Crystal, Space group, Method, Result
Al5 Ni3 Ti1, Imm2, PBEsol+DMFT, theoretical VBM–CBM gap 0.00 eV
Al1 In3 P2 Sb2, Cm, DFT (PBEsol), atomic volume 28.3 Å^3/atom